First-principles data

compound, system, theory, remark, distance from the sheet's mid-plane [Å], Bader charge of B [e], magnetic moment in the PAW sphere of B [μB], shortest distance from the guest B to the sheet's N [Å], largest displacement of an atom of the sheet [Å], net spin moment [μB]
one B atom on free-standing monolayer h-BN with a four-atom hole (one N and its three neighbours), atom at the site where it lands, r2SCAN+rVV10, bonds of the sheet break open, 0.01, 2.20, 0.00, 1.33, 0.48, 3